DFT results

Q: What does DFT (r2SCAN) give for Zn$_{4}$PbS$_{4}$Te (Imm2)?
A: The calculated smallest direct gap is 0.803 eV.

Q: What does HISS give for Cu$_{2}$W$_{3}$Ta (Cmmm) (+3% [010] uniaxial strain, lateral dimensions fixed)?
A: The calculated band gap is 0.00 eV.